{"compound": "corundum-type Ga2O3", "system": "tungsten interstitial (W(i))", "method": "HSE06", "remark": "a lower state may be missing; spin-orbit coupling matters here, and is left out; less sure for a partly filled d or f shell; a charge may not be stable; the host's gap may be too narrow; this method missed its lab check", "(4+/3+) charge transition level above the VBM [eV]": 2.98, "(4+/3+) charge transition level below the CBM [eV]": 1.66, "(3+/2+) charge transition level above the VBM [eV]": 3.20, "(3+/2+) charge transition level below the CBM [eV]": 1.44}
{"compound": "Ag_Mo in free-standing monolayer 2H-MoS2", "method": "dielectric-dependent range-separated hybrid r²SCAN", "remark": "such values missed their lab check", "(-/2-) charge transition level above the VBM [eV]": 2.83, "(-/2-) charge transition level below the CBM [eV]": -0.07, "defect level ε(-1/-2) with respect to the vacuum level [eV]": -3.83}
{"compound": "α-Al2O3", "space_group": "R-3c", "system": "N on O's site next to interstitial Cu, in its lowest form at each charge", "method": "HSE06", "remark": "not checked against measurements", "(2+/+) charge transition level above the VBM [eV]": 1.60, "pressure coefficient of ε(+2/+1) − EV [meV/GPa]": -7, "rate of change with pressure of EC − ET for the (+2/+1) level [meV/GPa]": 59}
{"compound": "HfZrO4", "space_group": "Pc", "system": "aluminum-fluorine pair (Al(Hf)–F(O)), an ordered alloy, in its lowest form at each charge", "method": "HSE06", "remark": "not checked against measurements", "(0/-) charge transition level above the VBM [eV]": 5.43, "pressure coefficient of ε(0/-1) − EV [meV/GPa]": 17, "rate of change with pressure of EC − ET for the (0/-1) level [meV/GPa]": -6}
{"compound": "F on S's site in free-standing monolayer 1T-ZrS2", "method": "rev-vdW-DF2", "remark": "a shallow level, mostly set by the cell's size; depends on the cell's size; such values missed their lab check", "(+/0) charge transition level above the VBM [eV]": 0.96, "(+/0) charge transition level below the CBM [eV]": 0.17, "defect level ε(+1/0) with respect to the vacuum level [eV]": -5.63}
{"compound": "YAG (Y3Al5O12)", "system": "molybdenum atom occupying an aluminum lattice site (Mo(Al)), on the 16a site with 6 O neighbours at a mean 1.92 Å", "method": "r²SCAN with HSE06 band edges", "remark": "less sure for a partly filled d or f shell; the host's gap may be too narrow", "(2+/+) charge transition level above the VBM [eV]": 2.68, "(2+/+) charge transition level below the CBM [eV]": 3.57, "(+/0) charge transition level above the VBM [eV]": 3.63, "(+/0) charge transition level below the CBM [eV]": 2.62}
{"compound": "AlN", "system": "chromium atom occupying an aluminum lattice site (Cr(Al))", "method": "HSE06", "remark": "less sure for a partly filled d or f shell; the host's gap may be too narrow; this method missed its lab check", "(+/0) charge transition level above the VBM [eV]": 2.49, "(+/0) charge transition level below the CBM [eV]": 3.11, "(0/-) charge transition level above the VBM [eV]": 3.57, "(0/-) charge transition level below the CBM [eV]": 2.02, "(-/2-) charge transition level above the VBM [eV]": 5.09, "(-/2-) charge transition level below the CBM [eV]": 0.51}
{"compound": "vacancy of B beside an adatom of H in free-standing monolayer h-BN", "method": "HSE06", "remark": "such values missed their lab check", "(0/-) charge transition level above the VBM [eV]": 2.44, "defect level ε(0/-1) with respect to the vacuum level [eV]": -4.13}
{"compound": "interstitial In in amorphous Si3N4", "system": "mean over cells' lowest sites", "method": "r²SCAN", "remark": "not checked against measurements; a learned potential made the glass; the guest binds to a flaw of the glass in some cells", "(3+/+) charge transition level above the VBM [eV]": 0.43}
{"compound": "wurtzite CdS", "space_group": "P63mc", "system": "iron atom occupying a cadmium lattice site (Fe(Cd))", "method": "HSE06", "remark": "less sure for a partly filled d or f shell; this method missed its lab check", "(+/0) charge transition level above the VBM [eV]": 0.74, "(+/0) charge transition level below the CBM [eV]": 1.49}
{"compound": "CuAu-ordered GaAlAs2", "space_group": "P-4m2", "system": "platinum atom occupying an aluminum lattice site (Pt(Al)), an ordered alloy", "method": "r²SCAN with HSE06 band edges", "remark": "spin-orbit coupling matters here, and is left out; less sure for a partly filled d or f shell; a charge may not be stable", "(2+/+) charge transition level above the VBM [eV]": 0.10, "(2+/+) charge transition level below the CBM [eV]": 1.75, "(-/2-) charge transition level above the VBM [eV]": 1.56, "(-/2-) charge transition level below the CBM [eV]": 0.29}
{"compound": "Hf-site vacancy in a freestanding monolayer of the 1T polytype of HfSe2", "method": "dielectric-dependent range-separated hybrid r²SCAN", "remark": "such values missed their lab check", "(0/2-) charge transition level above the VBM [eV]": 1.27, "(0/2-) charge transition level below the CBM [eV]": 0.79, "defect level ε(0/-2) with respect to the vacuum level [eV]": -5.22}
{"compound": "β-Si3N4", "system": "iridium interstitial (Ir(i)), net spin 1 μB at charge 0 and 0 μB at charge -1", "method": "HISS", "remark": "this method missed its lab check", "(0/-) charge transition level above the VBM [eV]": 4.13, "(0/-) charge transition level below the CBM [eV]": 2.50}
{"compound": "cubic SrTiO3", "space_group": "Pm-3m", "system": "Cr on Ti's site", "method": "r²SCAN with HSE06 band edges", "remark": "less sure for a partly filled d or f shell; the host's gap is unsure; this method missed its lab check", "(2+/+) charge transition level above the VBM [eV]": 1.00, "(2+/+) charge transition level below the CBM [eV]": 2.33, "(+/0) charge transition level above the VBM [eV]": 1.29, "(+/0) charge transition level below the CBM [eV]": 2.04, "(0/-) charge transition level above the VBM [eV]": 1.63, "(0/-) charge transition level below the CBM [eV]": 1.70}
{"compound": "α-quartz SiO2", "space_group": "P3221", "system": "nitrogen atom occupying an oxygen lattice site (N(O))", "method": "r²SCAN with HSE06 band edges", "remark": "the host's gap may be too narrow; this method missed its lab check", "(+/0) charge transition level above the VBM [eV]": 1.40, "(+/0) charge transition level below the CBM [eV]": 6.40, "(0/-) charge transition level above the VBM [eV]": 3.80, "(0/-) charge transition level below the CBM [eV]": 3.99}
{"compound": "ZnO", "system": "iron atom occupying a zinc lattice site (Fe(Zn)), in its lowest form at each charge", "expt.": "ZnO (P63mc): defect level below the conduction band 1.4 eV (single crystal, for Fe, deep donor, Fe3+ to conduction band, optical ionisation threshold)", "method": "HSEsol", "remark": "one charge would lose its carrier to a band; not checked against measurements", "(+/0) charge transition level above the VBM [eV]": 2.52, "pressure coefficient of ε(+1/0) − EV [meV/GPa]": -4, "rate of change with pressure of EC − ET for the (+1/0) level [meV/GPa]": 19}
{"compound": "rutile TiO2", "system": "beryllium atom occupying a titanium lattice site (Be(Ti))", "method": "HSE06", "remark": "the host's gap is unsure", "(2+/2-) charge transition level above the VBM [eV]": 1.05, "(2+/2-) charge transition level below the CBM [eV]": 2.35}
{"compound": "cubic BP", "system": "B-site Cu", "method": "HSE06", "remark": "less sure for a partly filled d or f shell; this method missed its lab check", "(+/0) charge transition level above the VBM [eV]": 0.28, "(+/0) charge transition level below the CBM [eV]": 1.68, "(0/-) charge transition level above the VBM [eV]": 0.75, "(0/-) charge transition level below the CBM [eV]": 1.21, "(-/2-) charge transition level above the VBM [eV]": 1.53, "(-/2-) charge transition level below the CBM [eV]": 0.43}
{"compound": "Nb on Mo's site in free-standing monolayer 2H-MoTe2", "method": "r²SCAN+rVV10 + SOC", "remark": "such values missed their lab check", "(0/-) charge transition level above the VBM [eV]": 0.31, "(0/-) charge transition level below the CBM [eV]": 0.73, "defect level ε(0/-1) with respect to the vacuum level [eV]": -4.64}
{"compound": "substitutional Cl on the S site in a freestanding puckered SnS monolayer", "method": "r²SCAN+rVV10", "remark": "such values missed their lab check", "(+/-) charge transition level above the VBM [eV]": 1.57, "(+/-) charge transition level below the CBM [eV]": 0.30, "defect level ε(+1/-1) with respect to the vacuum level [eV]": -3.38}
{"compound": "cubic Y2O3", "space_group": "Ia-3", "system": "vacancy of O, in its lowest form at each charge", "method": "DD-r²SCAN", "remark": "not checked against measurements", "(+/0) charge transition level above the VBM [eV]": 4.97, "pressure coefficient of ε(+1/0) − EV [meV/GPa]": 4, "rate of change with pressure of EC − ET for the (+1/0) level [meV/GPa]": 25}
{"compound": "InGaZnO4", "space_group": "P2/m", "system": "hydrogen-oxygen pair (H(i)–O(i)), with its cations ordered, in its lowest form at each charge", "method": "HSE06", "remark": "the pair may not be bound; not checked against measurements", "(2+/+) charge transition level above the VBM [eV]": 0.53, "pressure coefficient of ε(+2/+1) − EV [meV/GPa]": -45, "rate of change with pressure of EC − ET for the (+2/+1) level [meV/GPa]": 68}
{"compound": "InAl7N8", "space_group": "Cm", "system": "cobalt atom occupying an aluminum lattice site (Co(Al)), an ordered alloy, on the 4b site with 4 N neighbours at a mean 1.89 Å", "method": "r²SCAN with HSE06 band edges", "remark": "less sure for a partly filled d or f shell; the host's gap may be too narrow; this method missed its lab check", "(2+/+) charge transition level above the VBM [eV]": 0.50, "(2+/+) charge transition level below the CBM [eV]": 4.03, "(+/0) charge transition level above the VBM [eV]": 1.05, "(+/0) charge transition level below the CBM [eV]": 3.48, "(0/-) charge transition level above the VBM [eV]": 2.48, "(0/-) charge transition level below the CBM [eV]": 2.06}
{"compound": "vacancy on an inner site of N in free-standing monolayer WSi2N4", "method": "HSE06", "remark": "such values missed their lab check", "(-/2-) charge transition level above the VBM [eV]": 2.90, "(-/2-) charge transition level below the CBM [eV]": -0.26, "defect level ε(-1/-2) with respect to the vacuum level [eV]": -2.59}